## C4N4Nb7Ta (space group C2), (001) biaxial strain, ε = +1.6%
PBEsol results
density of electronic states g(E) within roughly 0.4 eV on either side of the Fermi level: 0.533 states/eV per atom
strain energy: 9.224 meV atom⁻¹
mean biaxial stress (tension positive): 8.368 GPa

## cubic CoO3Sr, AFM stacking of FM (110) layers
PBE results
density of electronic states g(E) within roughly 0.4 eV on either side of the Fermi level: 0.848 states/eV per atom
largest single-site spin moment (m_max): 1.837 μB
relative energy (reference: run with ferromagnetic initial moments): 201.0 meV per Co atom
lab value: CoO3Sr (cubic perovskite, Pm-3m): ordered moment 2.1 μB (polycrystal, for Co, electrochemical synthesis)

## GePd6Si5 (space group P4mm)
revPBE results
density of electronic states g(E) within roughly 0.4 eV on either side of the Fermi level: 0.248 states/eV per atom

## Fe7O8 (space group R-3m), -3% [0001] uniaxial strain
LDA results
density of electronic states g(E) within roughly 0.4 eV on either side of the Fermi level: 0.930 states/eV per atom
near-EF spin polarization: -5.50 %
largest single-site spin moment (m_max): 3.379 μB

## Ag3Au8Cu (space group C222)
PBE+D3(BJ) results
remark: doubtful
density of electronic states g(E) within roughly 0.4 eV on either side of the Fermi level: 0.289 states/eV per atom

## spinel Co2CuS4, 5 GPa
LDA results
density of electronic states g(E) within roughly 0.4 eV on either side of the Fermi level: 0.451 states/eV per atom

## CoFeSn2 (space group P6/mmm), (0001) biaxial strain, ε = +3.6%
PBE results
density of electronic states g(E) within roughly 0.4 eV on either side of the Fermi level: 0.863 states/eV per atom
near-EF spin polarization: -11.71 %
largest single-site spin moment (m_max): 2.150 μB
mean biaxial stress (tension positive): 7.705 GPa

## Al2B4N5P (space group Cm)
LDA results
density of electronic states g(E) within roughly 0.4 eV on either side of the Fermi level: 0.082 states/eV per atom

## HfSe8TiZr2 (space group R3m)
revTPSS results
density of electronic states g(E) within roughly 0.4 eV on either side of the Fermi level: 0.390 states/eV per atom

## CrO8V3 (space group Immm)
PBE results
density of electronic states g(E) within roughly 0.4 eV on either side of the Fermi level: 0.443 states/eV per atom
near-EF spin polarization: 80.89 %
largest single-site spin moment (m_max): 2.487 μB

## C3Ge3Pb2Si4 (space group P3m1)
LDA results
density of electronic states g(E) within roughly 0.4 eV on either side of the Fermi level: 0.257 states/eV per atom

## C7GeSi8 (space group Pm), -2.4% [001] uniaxial strain
PBE results
density of electronic states g(E) within roughly 0.4 eV on either side of the Fermi level: 0.073 states/eV per atom
strain energy: 8.623 meV atom⁻¹
applied uniaxial stress (σ > 0 for tension): -9.533 GPa